First-principles data

compound  system  theory  remark  result
the reaction Rh(C2H4)2(acac)* → Rh(CH3C(O)CHC(CH2)O)(C2H4)2* + H* on Rh(111) precovered with 6.4 CH3 per nm²  1.57 nm² cell, acac: acetylacetonate  r²SCAN+rVV10//rev-vdW-DF2  the same calculation in rev-vdW-DF2 missed its lab check on clean surfaces' barriers; the barrier may be too high, as the path starts above the reactants' lowest state; the slab's lower magnetic state isn't used  barrier height from the adsorbed reactant to the transition state 0.71 eV
decomposition of surface-bound MoF6 to surface-bound MoF5 and F on Mo(110) with 10.7 coadsorbed O atoms per nm²  slab cell with a surface area of 1.12 nm²  optB88-vdW//rev-vdW-DF2  the same calculation in rev-vdW-DF2 missed its lab check on clean surfaces' barriers; the layer rearranges into a higher form than its reference, and a lower one may exist; an adsorbed state may be short-lived; the layer has a lower arrangement that the search missed  barrier height from the adsorbed reactant to the transition state 0.31 eV
decomposition of surface-bound NH3 to surface-bound NH2 and H on Ru(0001) with 11.8 coadsorbed F atoms per nm²  slab cell with a surface area of 1.02 nm²  RPBE//rev-vdW-DF2  the barrier may be too high, as the path starts above the reactants' lowest state  barrier height from the adsorbed reactant to the transition state 2.75 eV; activation barrier for the back reaction starting from separately adsorbed products 0.88 eV; E_a,app (from the gas-phase reactant) 1.32 eV; ΔE_TS relative to the clean surface (gas-phase reference for both) 0.60 eV